Computed values

The (10-11) facet of Sc2MgO (space group R-3m) was studied in DFT-PBEsol, where its surface energy equals 1.31 J/m².
Within DFT-r2SCAN, the (2 1 0) facet of YNi2 (space group Fd-3m) (spin-unpolarized) is found to have a surface energy of 1.68 J/m².
The (1 0 0) facet of Ag2GeS3 (space group Cmc21) was studied in DFT-r2SCAN, where its surface energy equals 0.17 J/m².
Within DFT-r2SCAN, the (3 3 1) facet of Ca2Ga3 (space group Fdd2) is found to have a surface energy of 0.83 J/m².
The (3 2 1) facet of Co2B (space group I4/mcm) was studied in DFT-r2SCAN, where its surface energy equals 2.80 J/m².
Within DFT-r2SCAN, the (0 1 1) facet of GeSeS (space group I212121) is found to have a surface energy of 0.45 J/m².
The (1 1 3) facet of SrAu2In2 (space group Pnma) was studied in DFT-r2SCAN, where its surface energy equals 0.71 J/m².
The (0 2 1) facet of La2Zn3Ga5 (space group Ibam) was studied in DFT-r2SCAN, where its surface energy equals 1.10 J/m².
Within r2SCAN+rVV10, the (0 0 1) facet of Y2NiBi4 (space group P-4m2) (spin-unpolarized) is found to have a surface energy of 0.77 J/m².
The (110) surface of Cu15Sn4 (space group I-43d) was studied in DFT-r2SCAN, where its surface energy equals 1.16 J/m².
The (1 1 2) facet of Cu8As (space group I4/mmm) was studied in DFT-r2SCAN, where its surface energy equals 1.33 J/m².
The (1 0 0) facet of As4Te5Se (space group Cm) was studied in r2SCAN+rVV10, where its surface energy equals 0.18 J/m².
Within DFT-r2SCAN, the (2 0 -1) facet of B-type Sc2O3 is found to have a surface energy of 0.84 J/m².
The (1 0 1) facet of Pt2ZnAl (space group P4/mmm) was studied in DFT-r2SCAN, where its surface energy equals 1.50 J/m².
The (10-10) facet of Mn4Sb3Te (space group P-6m2) was studied in DFT-r2SCAN, where its surface energy equals 0.66 J/m².
The (0 0 1) facet of SrPd2Tl2 (space group Pnma) was studied in DFT-r2SCAN, where its surface energy equals 0.68 J/m².
Within DFT-r2SCAN, the (10-12) facet of La2Co2Te (space group P63/mmc) is found to have a surface energy of 0.90 J/m².
Within DFT-r2SCAN, the (0 0 1) facet of CrNb8Mo3O32 (space group P1) (spin-unpolarized) (remark: may be polar) is found to have a surface energy of 0.79 J/m².
Within r2SCAN+U, the (10-1) surface of Y16Mo15O44(AsO4) (space group P-1) is found to have a surface energy of 1.51 J/m².
The (0 1 3) facet of Y2Ir2Al (space group Immm) was studied in DFT-r2SCAN, where its surface energy equals 1.49 J/m².
The (1 1 3) facet of CsYS4 (space group P4/nbm) was studied in r2SCAN+rVV10, where its surface energy equals 0.52 J/m².
The (11-20) facet of In4SnS8 (space group R3m) was studied in r2SCAN+rVV10, where its surface energy equals 0.56 J/m².
The (0 0 1) facet of Ba7TiW8O32 (space group I-4) was studied in DFT-r2SCAN, where its surface energy equals 0.40 J/m².
Within DFT-r2SCAN, the (2 1 1) facet of cubic perovskite BaNbO3 (space group Pm-3m) is found to have a surface energy of 1.49 J/m².